crystal	symmetry	system	theory	remark	result
luzonite Ga3AlAs4	P-43m	P on Ga's site, an ordered alloy	r²SCAN with HSE06 band edges	such peaks were too low in GaN	PL peak position for radiative hole capture by the 0 charge state 0.86 eV
tetragonal BaTiO3	P4mm	Pd on Ti's site	r²SCAN with HSE06 band edges	the perfect host is probably unstable at 0 K; such peaks were too low in GaN	PL peak position for radiative hole capture by the -1 charge state 0.84 eV
wurtzite cadmium sulfide	P6_3mc	Bi_S	r²SCAN+rVV10 with HSE06 band edges	such peaks were too low in GaN; this method missed its lab check on levels	PL peak position for radiative hole capture by the -1 charge state 1.12 eV
AlInP2	P-4m2	Nb_In	r²SCAN with HSE06 band edges	such peaks were too low in GaN	PL peak position for radiative electron capture by the +1 charge state 1.18 eV
zinc-blende ZnS	F-43m	Hf on Zn's site	r²SCAN with HSE06 band edges	such peaks were too low in GaN	PL peak position for radiative hole capture by the +1 charge state 1.84 eV
zinc orthostannate (Zn2SnO4)	P4_122	Re_Zn, at the 4a Wyckoff position with 6 O nearest neighbours, average distance 2.13 Å	r²SCAN with HSE06 band edges	an unsure finite-size correction; such peaks were too low in GaN	PL peak position for radiative electron capture by the +3 charge state 1.27 eV
Zn7MgSe8	F-43m	Pt_Mg, chemically ordered alloy	r²SCAN with HSE06 band edges	such peaks were too low in GaN	PL peak position for radiative electron capture by the +1 charge state 1.34 eV
silicon carbodiimide nitride (Si2CN4)	Aea2	Hf_Si	r²SCAN with HSE06 band edges	may be too deep; the carriers may be the host's own; a charge may not be stable; such peaks were too low in GaN	PL peak position for radiative hole capture by the -2 charge state 2.00 eV
Aurivillius-phase strontium bismuth tantalate	Cmc2_1	Ag_Bi	r²SCAN with HSE06 band edges	such peaks were too low in GaN	PL peak position for radiative electron capture by the 0 charge state 0.90 eV
Al3GaP4	P-43m	Zn_i, chemically ordered alloy	r²SCAN with HSE06 band edges	a lower state may be missing; the guest may have taken a host atom's site; such peaks were too low in GaN	PL peak position for radiative hole capture by the 0 charge state 0.75 eV
ZnMgSe2	P-4m2	Ti_Zn, chemically ordered alloy	r²SCAN+rVV10 with HSE06 band edges	such peaks were too low in GaN; this method missed its lab check on levels	PL peak position for radiative hole capture by the 0 charge state 1.45 eV
AlGa3P4	P-43m	C_Al, chemically ordered alloy	r²SCAN with HSE06 band edges	a charge may not be stable; such peaks were too low in GaN; this method missed its lab check on levels	PL peak position for radiative hole capture by the 0 charge state 0.68 eV